Simulation summary

r2SCAN meta-GGA gives Bi1 Pd6 Sb2 in P-62m a mean Bader basin volume (Pd) of 17.4 Å³, a mean Bader basin volume (Bi) of 19.7 Å³ and a mean Bader basin volume (Sb) of 18.4 Å³.

r²SCAN+rVV10 gives La4 Mg1 Te8 Y3 in R-3m a mean Bader basin volume (La) of 25.3 Å³, a mean Bader basin volume (Y) of 17.1 Å³, a mean Bader basin volume (Mg) of 6.9 Å³ and a mean Bader basin volume (Te) of 42.0 Å³.

r2SCAN meta-GGA gives B2 Nb2 Ru5 Sb1 in P4/mbm a mean Bader basin volume (Nb) of 13.2 Å³, a mean Bader basin volume (Ru) of 15.4 Å³, a mean Bader basin volume (B) of 7.2 Å³ and a mean Bader basin volume (Sb) of 15.5 Å³.

r²SCAN+rVV10 predicts that BaSr2As2 in P-3m1 has a mean Bader basin volume (Ba) of 30.6 Å³, a mean Bader basin volume (Sr) of 22.8 Å³ and a mean Bader basin volume (As) of 51.5 Å³.

r2SCAN meta-GGA gives Al1 Hf1 Sc1 Zn1 in P4mm a mean Bader basin volume (Sc) of 12.2 Å³, a mean Bader basin volume (Hf) of 17.8 Å³, a mean Bader basin volume (Zn) of 20.6 Å³ and a mean Bader basin volume (Al) of 22.8 Å³.

r2SCAN meta-GGA gives Au2 Pd3 Zr2 in C2/m a mean Bader basin volume (Zr) of 12.9 Å³, a mean Bader basin volume (Pd) of 17.4 Å³ and a mean Bader basin volume (Au) of 21.0 Å³.

r2SCAN meta-GGA gives Mo3 Nb4 V2 in P-3m1 a mean Bader basin volume (Nb) of 16.2 Å³, a mean Bader basin volume (V) of 12.5 Å³ and a mean Bader basin volume (Mo) of 18.6 Å³.

r2SCAN meta-GGA predicts that La2 O5 Sr2 in Cmce has a mean Bader basin volume (Sr) of 17.1 Å³, a mean Bader basin volume (La) of 17.5 Å³ and a mean Bader basin volume (O) of 14.9 Å³.

r2SCAN meta-GGA gives Ti3NbSn2 in Cmmm a mean Bader basin volume (Ti) of 12.7 Å³, a mean Bader basin volume (Nb) of 20.7 Å³ and a mean Bader basin volume (Sn) of 25.8 Å³.

r2SCAN meta-GGA gives Ag2Ga6Al in P-6m2 a mean Bader basin volume (Ag) of 17.7 Å³, a mean Bader basin volume (Ga) of 17.6 Å³ and a mean Bader basin volume (Al) of 15.6 Å³.

r2SCAN meta-GGA gives Fe1 Ni7 Pd2 in P2/m a mean Bader basin volume (Fe) of 10.4 Å³, a mean Bader basin volume (Ni) of 10.9 Å³ and a mean Bader basin volume (Pd) of 15.2 Å³.

r2SCAN meta-GGA gives Ge in P42/mnm a mean Bader basin volume (Ge) of 24.9 Å³.

r2SCAN meta-GGA gives Sr2Ir5Si4 in Fmmm a mean Bader basin volume (Sr) of 17.3 Å³, a mean Bader basin volume (Ir) of 23.4 Å³ and a mean Bader basin volume (Si) of 11.6 Å³.

r2SCAN meta-GGA gives CuVO3 in Im-3 a mean Bader basin volume (Cu) of 9.5 Å³, a mean Bader basin volume (V) of 6.5 Å³ and a mean Bader basin volume (O) of 10.3 Å³.

r²SCAN+U gives Na3Mn3GeO8 in C2/m a mean Bader basin volume (Na) of 7.9 Å³, a mean Bader basin volume (Mn) of 8.3 Å³, a mean Bader basin volume (Ge) of 6.3 Å³ and a mean Bader basin volume (O) of 14.1 Å³.

r2SCAN meta-GGA gives Cr2B in Pnma a mean Bader basin volume (Cr) of 9.5 Å³ and a mean Bader basin volume (B) of 9.6 Å³.

r²SCAN+rVV10 gives Cl6 H1 I1 Tc1 in P1 a mean Bader basin volume (Tc) of 12.5 Å³, a mean Bader basin volume (H) of 2.6 Å³, a mean Bader basin volume (I) of 44.6 Å³ and a mean Bader basin volume (Cl) of 28.3 Å³.

r2SCAN meta-GGA gives Ag2 Bi1 F5 in Pnma a mean Bader basin volume (Ag) of 17.7 Å³, a mean Bader basin volume (Bi) of 15.8 Å³ and a mean Bader basin volume (F) of 12.6 Å³.

r2SCAN meta-GGA predicts that Mg3 Ni8 Zr1 in R3m has a mean Bader basin volume (Mg) of 5.6 Å³, a mean Bader basin volume (Zr) of 14.1 Å³ and a mean Bader basin volume (Ni) of 15.6 Å³.

r2SCAN meta-GGA gives ordered Zr<sub>0.75</sub>Ti<sub>0.25</sub>Co<sub>2</sub> in R3m a mean Bader basin volume (Zr) of 13.6 Å³, a mean Bader basin volume (Ti) of 10.8 Å³ and a mean Bader basin volume (Co) of 14.0 Å³.

r2SCAN meta-GGA gives Ni6 Sc2 Si1 in C2/m a mean Bader basin volume (Sc) of 10.3 Å³, a mean Bader basin volume (Ni) of 13.7 Å³ and a mean Bader basin volume (Si) of 12.6 Å³.

r2SCAN meta-GGA predicts that MgZr2Zn in P4mm has a mean Bader basin volume (Mg) of 9.2 Å³, a mean Bader basin volume (Zr) of 23.6 Å³ and a mean Bader basin volume (Zn) of 25.7 Å³.

r2SCAN meta-GGA gives Ba3MoN4 in Pbca a mean Bader basin volume (Ba) of 27.1 Å³, a mean Bader basin volume (Mo) of 11.9 Å³ and a mean Bader basin volume (N) of 19.7 Å³.

r2SCAN meta-GGA gives Ni3 Si2 Sr1 in P6<sub>3</sub>/mmc a mean Bader basin volume (Sr) of 19.0 Å³, a mean Bader basin volume (Ni) of 14.2 Å³ and a mean Bader basin volume (Si) of 16.5 Å³.

r2SCAN meta-GGA predicts that F3 Ga1 in Pnma has a mean Bader basin volume (Ga) of 6.4 Å³ and a mean Bader basin volume (F) of 13.5 Å³.

r2SCAN meta-GGA gives Ga8 Ni3 Rh2 in Cmmm a mean Bader basin volume (Ni) of 13.3 Å³, a mean Bader basin volume (Rh) of 19.2 Å³ and a mean Bader basin volume (Ga) of 14.1 Å³.

r2SCAN meta-GGA gives Ga2 Mg6 N1 in Fm-3m a mean Bader basin volume (Mg) of 7.3 Å³, a mean Bader basin volume (Ga) of 46.7 Å³ and a mean Bader basin volume (N) of 20.6 Å³.

r2SCAN meta-GGA gives ordered Hf<sub>0.5</sub>Ti<sub>0.5</sub>Mo<sub>2</sub> in F-43m a mean Bader basin volume (Hf) of 14.9 Å³, a mean Bader basin volume (Ti) of 11.6 Å³ and a mean Bader basin volume (Mo) of 19.4 Å³.

r2SCAN meta-GGA gives As2 S1 Sc5 in Pnma a mean Bader basin volume (Sc) of 13.1 Å³, a mean Bader basin volume (As) of 30.2 Å³ and a mean Bader basin volume (S) of 25.4 Å³.

r²SCAN+rVV10 gives La3 Sc1 Se4 in Cmmm a mean Bader basin volume (La) of 23.3 Å³, a mean Bader basin volume (Sc) of 12.5 Å³ and a mean Bader basin volume (Se) of 31.7 Å³.

r2SCAN meta-GGA gives Au1 Nb3 Ta3 in P-1 a mean Bader basin volume (Ta) of 17.4 Å³, a mean Bader basin volume (Nb) of 16.7 Å³ and a mean Bader basin volume (Au) of 22.2 Å³.

r²SCAN+rVV10 predicts that Ag2 Bi1 I6 Tl1 in R3 has a mean Bader basin volume (Tl) of 32.5 Å³, a mean Bader basin volume (Ag) of 21.3 Å³, a mean Bader basin volume (Bi) of 24.9 Å³ and a mean Bader basin volume (I) of 45.4 Å³.